Simulation summary

Ni-for-Si substitution at the β-Si3N4(0001)/Si-terminated CoSi2(111) CSL interface (substituting for Si 2.3 Å from the interface plane, one solute atom per 0.49 nm², matched at 4:1 surface cells, rotated by 0°, Si3N4 strained by -1.2% and -1.2%) was studied in r²SCAN (remark: not checked against measurements; an idealized interface, with no sites tried inside the Si3N4; depends on the coverage, as the cell is narrow), where its impurity segregation energy with respect to a substitutional lattice site in bulk CoSi2 (negative if bound) equals -0.35 eV. Within RPBE, Al substituting for Co at the coincidence interface of Si-terminated CoSi2(111) with bcc Ta(110) (one solute atom per 1.22 nm², matched at 5:8 surface cells, rotated by 24.7°, Ta strained by 0.5% and -1.5%) (remark: not checked against measurements; an idealized interface, with no sites tried inside the Ta) is found to have a lowest segregation energy, referenced to a substitutional site in bulk CoSi2 (negative values favour segregation) of -0.77 eV. Within r2SCAN+rVV10, CoSi2(111)/bilayer graphene coincidence interface with Si-terminated CoSi2, Ti on a Si site (substituting for Si 4.6 Å from the interface plane, one solute atom per 1.10 nm², matched at 3:7 surface cells, rotated by 10.9°, graphene strained by 0.1% and 0.1%) (remark: not checked against measurements; an idealized interface, with no sites tried inside the graphene) is found to have an impurity segregation energy with respect to a substitutional lattice site in bulk CoSi2 (negative if bound) of -0.21 eV. an atom of ruthenium in place of silicon at the coincidence boundary between Si-terminated (111) CoSi2 and N-terminated (0001) TaN of the WC structure type (substituting on the most compressed Si site, one solute atom per 0.86 nm², matched at 7:12 surface cells, rotated by 10.9°, TaN strained by -2.2% and -2.2%) was studied in r²SCAN (remark: not checked against measurements; an idealized interface, with no sites tried inside the TaN; a lower structure may exist; the clean interface may be only metastable), where its impurity segregation energy with respect to a substitutional lattice site in bulk CoSi2 (negative if bound) equals 0.42 eV. Within r²SCAN, Cu-for-Co substitution at the fluorite CoSi2 Σ3 (112)[1-10] STGB (substituting for Co 1.1 Å from the boundary plane, one solute atom per 1.04 nm²) (remark: not checked against measurements) is found to have an impurity segregation energy with respect to a substitutional lattice site in bulk CoSi2 (negative if bound) of -0.20 eV.